DFT results

GFN1-xTB (tight binding) gives TiPt2SSe5 in P3m1 (+1% biaxial strain in the (0001) plane) (remark: doubtful: it relaxed to a cell whose proportions differ from the given one's by over 8%) a mean density of states in a window of roughly ±0.2 eV centred on EF of 1.194 states/eV per atom, a ΔE vs. the undeformed cell of 1.130 meV atom⁻¹ and an average in-plane stress (tensile positive) of 0.974 GPa. DFT-HSE06 predicts that C1 Mg1 Ti3 in Pm3̄m, No. 221 has a mean density of states in a window of roughly ±0.2 eV centred on EF of 0.395 states/eV per atom. DFT-PBEsol gives Sc3GaO in C2/c a mean density of states in a window of roughly ±0.2 eV centred on EF of 0.486 states/eV per atom and an energy per atom referenced to the Pm3̄m structure of 128.7 meV atom⁻¹. r2SCAN+rVV10 predicts that MgLa3O in Pm-3m (at 2 GPa) has a mean density of states in a window of roughly ±0.2 eV centred on EF of 0.704 states/eV per atom. PBEsol+SOC predicts that Co1 Ge1 La1 in P4/nmm, No. 129 has a mean density of states in a window of roughly ±0.2 eV centred on EF of 0.566 states/eV per atom, a maximum site-projected spin moment of 0.475 μ_B and a maximum on-site orbital magnetic moment (absolute value) of 0.022 μ_B. BEEF-vdW predicts that Co1 F6 Sc1 in R3̄, No. 148 (remark: doubtful: the average over energy may be far from the value at the Fermi level itself, and can even change the other way) has a mean density of states in a window of roughly ±0.2 eV centred on EF of 0.664 states/eV per atom. DFT-PBEsol predicts that Co8Ni in I4/mmm has a mean density of states in a window of roughly ±0.2 eV centred on EF of 1.128 states/eV per atom, a spin polarization ratio near the Fermi energy of -73.37 %, a G_Hill of 115.4 GPa, a polycrystalline Young's modulus (Hill) of 298.9 GPa, an elastic tensor component C11 of 435.3 GPa and an elastic tensor component C12 of 96.64 GPa. HSE03 gives In3AlN2P2 in Pmm2 a mean density of states in a window of roughly ±0.2 eV centred on EF of 0.046 states/eV per atom.